rVV10 predicts that a v(S)^{×} center (site 3 of 7) in ordered Hf0.75Ti0.25S1.75Se0.25 in Cm, #8 (36 atoms per supercell, pure elements as reference) has a defect formation enthalpy ΔH_f of 3.21 eV.
MACE-MPA-0 (machine-learned potential) gives a Br(Y)^{×} center in a sheet of YBr3 (Br-rich limit, 32-atom supercell) a defect formation enthalpy ΔH_f of 0.32 eV.
r2SCAN+rVV10 predicts that a v(Pd)^{×} center (site 5 of 5) in MnPd14Ga in P4/mmm, #123 (32 atoms per supercell, pure elements as reference) (remark: doubtful: it includes the strain energy of another functional's geometry) has a defect formation enthalpy ΔH_f of 1.49 eV.
AM05 gives a neutral Te interstitial in CdHgZn2Te4 in Amm2 (32-atom cell, from the pure elements) (remark: doubtful: it includes the strain energy of another functional's geometry) a defect formation enthalpy ΔH_f of 1.92 eV.
AM05 predicts that a neutral La vacancy in LaAsS in Pnma (48-atom cell, from the pure elements) (remark: doubtful: it includes the strain energy of another functional's geometry) has a defect formation enthalpy ΔH_f of 7.51 eV.
TM predicts that a Va(Ti)^{×} center in VTiTaC3 in P3m1, #156 (24 atoms per supercell, pure elements as reference) (remark: doubtful: it includes the strain energy of another functional's geometry) has a defect formation enthalpy ΔH_f of 6.99 eV.
GGA-PBEsol predicts that a C(i)^{×} center in NiAg2Cu5 in Pmmm, #47 (32 atoms per supercell, pure elements as reference) has a defect formation enthalpy ΔH_f of 1.38 eV.
HSE gives a neutral Cu interstitial in MgZnO2 in P63mc (32-atom cell, from the pure elements) (remark: doubtful: it includes the strain energy of another functional's geometry) a defect formation enthalpy ΔH_f of 4.57 eV.
r2SCAN+SOC gives a v(Pt)^{×} center (site 2 of 4) in ordered PtGe0.5Si0.5 in Pmc21, #26 (32 atoms per supercell, pure elements as reference) (remark: doubtful: it includes the strain energy of another functional's geometry) a defect formation enthalpy ΔH_f of 1.35 eV.
MACE-MPA-0 (machine-learned potential) gives a v(Hf)^{×} center in HfMnIr2Co2Al2 in P-4m2, #115 (32 atoms per supercell, pure elements as reference) a defect formation enthalpy ΔH_f of 3.47 eV.
HSE gives a v(La)^{×} center in a sheet of LaTe2S (32 atoms per supercell, pure elements as reference) (remark: doubtful: it includes the strain energy of another functional's geometry) a defect formation enthalpy ΔH_f of 7.48 eV.
GGA-PBEsol predicts that a v(Mn)^{×} center in MnCoGa2 in P4/mmm, #123 (32 atoms per supercell, pure elements as reference) has a defect formation enthalpy ΔH_f of 0.67 eV.
GGA-PBEsol gives a v(Rb)^{×} center in RbMg4Bi3 in P4/mmm, #123 (32 atoms per supercell, pure elements as reference) a defect formation enthalpy ΔH_f of 2.24 eV.
mBEEF gives a Be(i)^{×} center in BeO in P63/m, #176 (Be-rich limit, 36-atom supercell) a defect formation enthalpy ΔH_f of 2.99 eV.
PET-MAD-S 1.6 (machine-learned potential) gives a P(N)^{×} center (site 2 of 2) in Al6N2P3As in Cm, #8 (36 atoms per supercell, pure elements as reference) a defect formation enthalpy ΔH_f of 1.21 eV.
r²SCAN predicts that a Sr(Ca)^{×} center in Na3Sr2CaSb2Bi in Amm2, #38 (36 atoms per supercell, pure elements as reference) has a defect formation enthalpy ΔH_f of -0.22 eV.
PET-MAD-S 1.6 (machine-learned potential) predicts that a neutral W vacancy in Nb3W in R-3m (32-atom cell, Nb-rich) has a defect formation enthalpy ΔH_f of 2.92 eV.
DFT-LDA predicts that a v(Ga)^{×} center (next to 2 As and 2 P) in ordered GaP0.75As0.25 in P2221, #17 (32 atoms per supercell, pure elements as reference) (remark: doubtful: it includes the strain energy of another functional's geometry) has a defect formation enthalpy ΔH_f of 3.79 eV.
r2SCAN+SOC gives a v(Nb)^{×} center in a sheet of TaNbAgS4 (28 atoms per supercell, pure elements as reference) a defect formation enthalpy ΔH_f of 4.90 eV.
WC predicts that a neutral Pd interstitial in LaYPd4Al2 in P-6m2 (32-atom cell, from the pure elements) (remark: doubtful: it includes the strain energy of another functional's geometry) has a defect formation enthalpy ΔH_f of -0.67 eV.
GGA-PBEsol gives a v(Sr)^{×} center in Sr2Ru3O8 in C2/m, #12 (26 atoms per supercell, pure elements as reference) (remark: doubtful) a defect formation enthalpy ΔH_f of 5.69 eV.
r2SCAN+SOC predicts that a v(Zr)^{×} center (site 1 of 3) in Zr6NbC7 in R-3m, #166 (42 atoms per supercell, pure elements as reference) (remark: doubtful: it includes the strain energy of another functional's geometry) has a defect formation enthalpy ΔH_f of 9.48 eV.
GGA-PBEsol gives a v(Ga)^{×} center in SrGa2Al6 in P4/mmm, #123 (36 atoms per supercell, pure elements as reference) (remark: doubtful) a defect formation enthalpy ΔH_f of 0.84 eV.
r2SCAN+SOC predicts that a neutral Ge vacancy in Ca2Zn2SiGe in P-6m2 (24-atom cell, from the pure elements) has a defect formation enthalpy ΔH_f of 2.53 eV.